Calculated properties

amorphous aluminum lanthanum silicon yttrium oxide (Al$_{0.68}$La$_{0.15}$Si$_{0.09}$Y$_{0.08}$O$_{1.545}$)
functional: hybrid DFT (HSE06)
remark: a learned potential made the glass
theoretical E$_{gap}$ (incl. tail states): 5.379 eV

amorphous indium tin germanium oxide (In$_{0.35}$Sn$_{0.35}$Ge$_{0.3}$O$_{1.825}$)
functional: r2SCAN+rVV10
remark: a learned potential made the glass; this method failed its lab check; its conductivities tend to be low
AF thermal conductivity at 100 K: 0.411 W/m-K
AF thermal conductivity at 150 K: 0.538 W/m-K
AF thermal conductivity at 200 K: 0.623 W/m-K
AF thermal conductivity at 250 K: 0.682 W/m-K
AF thermal conductivity at 400 K: 0.776 W/m-K
AF thermal conductivity at 500 K: 0.805 W/m-K

a-Se-As-Ge (11 at.% As and 5 at.% Ge, balance Se)
functional: r2SCAN+rVV10
remark: a learned potential made the glass; its conductivities tend to be high
minimum thermal conductivity κ$_{min}$ at 300 K from the Cahill model: 0.24 W/m-K
Cahill-Pohl minimum thermal conductivity at high temperature: 0.24 W/m-K
longitudinal sound velocity: 2.06 km s⁻¹
shear-wave velocity V$_{S}$: 1.08 km s⁻¹

amorphous Al76Hf18La6 oxide
functional: DFT (r2SCAN)
remark: a learned potential made the glass
static dielectric constant ε$_{0}$: 11.994

a-Te-Sb-Ag-Se (21 at.% Sb, 15 at.% Ag and 8 at.% Se, balance Te)
functional: r2SCAN+rVV10
remark: a learned potential made the glass; this method failed its lab check; its conductivities tend to be low
Allen-Feldman thermal conductivity at 300 K: 0.174 W/m-K
thermal diffusivity coefficient at 300 K: 0.135 mm²/s

a-SiSrON (32.7 at.% Si, 3.6 at.% Sr, 52.8 at.% O and 10.8 at.% N)
functional: a learned potential
mass per unit volume: 2.636 g/cm³
total atomic number density: 71.046 atoms/nm³
mean coordination of the cations: 4.286

amorphous tantalum aluminum oxide (Ta$_{0.94}$Al$_{0.06}$O$_{2.44}$)
functional: r2SCAN+rVV10
remark: a learned potential made the glass
minimum thermal conductivity κ$_{min}$ at 300 K from the Cahill model: 0.76 W/m-K
Cahill-Pohl minimum thermal conductivity at high temperature: 0.82 W/m-K
longitudinal sound velocity: 4.05 km s⁻¹
shear-wave velocity V$_{S}$: 2.23 km s⁻¹

a-SiLaMgON (30.8 at.% Si, 4.1 at.% La, 2.6 at.% Mg, 46.2 at.% O and 16.2 at.% N)
functional: a learned potential
mass per unit volume: 3.042 g/cm³
total atomic number density: 74.130 atoms/nm³
mean coordination of the cations: 4.348

amorphous titanium niobium lutetium oxide (Ti$_{0.62}$Nb$_{0.24}$Lu$_{0.14}$O$_{2.05}$)
functional: r2SCAN+rVV10
remark: a learned potential made the glass
minimum thermal conductivity κ$_{min}$ at 300 K from the Cahill model: 1.0 W/m-K
Cahill-Pohl minimum thermal conductivity at high temperature: 1.2 W/m-K
longitudinal sound velocity: 5.37 km s⁻¹
shear-wave velocity V$_{S}$: 2.92 km s⁻¹

amorphous carbon (density 2.484 g/cm³)
functional: r2SCAN+rVV10
remark: a learned potential made the glass
harmonic c$_{V}$ at 100 K: 0.108 J g⁻¹ K⁻¹
harmonic c$_{V}$ at 150 K: 0.245 J g⁻¹ K⁻¹
harmonic c$_{V}$ at 200 K: 0.406 J g⁻¹ K⁻¹
harmonic c$_{V}$ at 250 K: 0.573 J g⁻¹ K⁻¹
harmonic c$_{V}$ at 300 K: 0.734 J g⁻¹ K⁻¹
harmonic c$_{V}$ at 400 K: 1.02 J g⁻¹ K⁻¹

amorphous La68Hf24Si8 oxide
functional: DFT (r2SCAN)
remark: a learned potential made the glass
static dielectric constant ε$_{0}$: 21.081

a-SiZrON (26.1 at.% Si, 8.7 at.% Zr, 56 at.% O and 9.1 at.% N)
functional: r2SCAN+rVV10
remark: a learned potential made the glass
minimum thermal conductivity κ$_{min}$ at 300 K from the Cahill model: 1.1 W/m-K
Cahill-Pohl minimum thermal conductivity at high temperature: 1.3 W/m-K
longitudinal sound velocity: 6.05 km s⁻¹
shear-wave velocity V$_{S}$: 3.47 km s⁻¹

amorphous hafnium aluminum zirconium oxide (Hf$_{0.76}$Al$_{0.12}$Zr$_{0.12}$O$_{1.94}$)
functional: r2SCAN+rVV10
remark: a learned potential made the glass
harmonic c$_{V}$ at 500 K: 0.359 J g⁻¹ K⁻¹
harmonic c$_{V}$ at 600 K: 0.372 J g⁻¹ K⁻¹

a-Hf-Zr-Ti-O (cation ratio Hf:Zr:Ti = 55:26:19)
functional: r2SCAN+rVV10
remark: a learned potential made the glass; this method failed its lab check; its conductivities tend to be low
Allen-Feldman thermal conductivity at 300 K: 0.903 W/m-K
thermal diffusivity coefficient at 300 K: 0.350 mm²/s

amorphous gallium zinc oxide (Ga$_{0.62}$Zn$_{0.38}$O$_{1.31}$)
functional: r2SCAN+rVV10
remark: a learned potential made the glass; this method failed its lab check; its conductivities tend to be low
AF thermal conductivity at 600 K: 0.896 W/m-K

amorphous silicon tantalum yttrium oxide (Si$_{0.55}$Ta$_{0.39}$Y$_{0.06}$O$_{2.165}$)
functional: hybrid DFT (HSE06)
remark: a learned potential made the glass
theoretical E$_{gap}$ (incl. tail states): 5.167 eV

amorphous Zn61In33W6 oxide
functional: r2SCAN+rVV10
remark: a learned potential made the glass; this method failed its lab check; its conductivities tend to be low
AF thermal conductivity at 600 K: 0.828 W/m-K

amorphous Ge11Te89
functional: r2SCAN+rVV10
remark: a learned potential made the glass; this method failed its lab check; its conductivities tend to be low
AF thermal conductivity at 100 K: 0.131 W/m-K
AF thermal conductivity at 150 K: 0.135 W/m-K
AF thermal conductivity at 200 K: 0.136 W/m-K
AF thermal conductivity at 250 K: 0.137 W/m-K
AF thermal conductivity at 400 K: 0.138 W/m-K
AF thermal conductivity at 500 K: 0.138 W/m-K

W$_{7}$Al$_{3}$ amorphous alloy
functional: DFT (r2SCAN)
remark: a learned potential made the glass; some cells are partly ordered; this method failed its lab check
total thermal conductivity (T = 100 K): 1.65 W/m-K
total thermal conductivity (T = 150 K): 2.36 W/m-K
total thermal conductivity (T = 200 K): 3.05 W/m-K
total thermal conductivity (T = 250 K): 3.76 W/m-K
total thermal conductivity (T = 400 K): 5.89 W/m-K
total thermal conductivity (T = 500 K): 7.34 W/m-K

a-Te-As-Se (25 at.% As and 18 at.% Se, balance Te)
functional: r2SCAN+rVV10
remark: a learned potential made the glass
mass per unit volume: 5.30 g/cm³

amorphous zinc gallium indium tin oxide (Zn$_{0.28}$Ga$_{0.27}$In$_{0.23}$Sn$_{0.22}$O$_{1.47}$)
functional: r2SCAN+rVV10
remark: a learned potential made the glass; this method failed its lab check; its conductivities tend to be low
AF thermal conductivity at 100 K: 0.448 W/m-K
AF thermal conductivity at 150 K: 0.588 W/m-K
AF thermal conductivity at 200 K: 0.682 W/m-K
AF thermal conductivity at 250 K: 0.747 W/m-K
AF thermal conductivity at 400 K: 0.848 W/m-K
AF thermal conductivity at 500 K: 0.878 W/m-K

amorphous Hf40Ta23Te37 oxide
functional: r2SCAN+rVV10
remark: a learned potential made the glass
density (d): 7.294 g/cm³
Young's modulus (Y): 88.935 GPa
average cation coordination: 5.316
bond length (mean): 2.030 angstrom
formation energy: -2.607 eV/atom

amorphous hafnium tantalum yttrium silicon oxide (Hf$_{0.63}$Ta$_{0.19}$Y$_{0.12}$Si$_{0.06}$O$_{2.035}$)
functional: r2SCAN+rVV10
remark: a learned potential made the glass
harmonic c$_{V}$ at 100 K: 0.125 J g⁻¹ K⁻¹
harmonic c$_{V}$ at 150 K: 0.185 J g⁻¹ K⁻¹
harmonic c$_{V}$ at 200 K: 0.233 J g⁻¹ K⁻¹
harmonic c$_{V}$ at 250 K: 0.268 J g⁻¹ K⁻¹
harmonic c$_{V}$ at 300 K: 0.295 J g⁻¹ K⁻¹
harmonic c$_{V}$ at 400 K: 0.329 J g⁻¹ K⁻¹

a-S-Ge-As-In (23 at.% Ge, 20 at.% As and 6 at.% In, balance S)
functional: r2SCAN+rVV10
remark: a learned potential made the glass
mean Born effective charge (BEC) on arsenic atoms: 0.52 e
mean Born effective charge (BEC) on germanium atoms: 2.43 e
mean Born effective charge (BEC) on indium atoms: 2.96 e
mean Born effective charge (BEC) on sulfur atoms: -1.68 e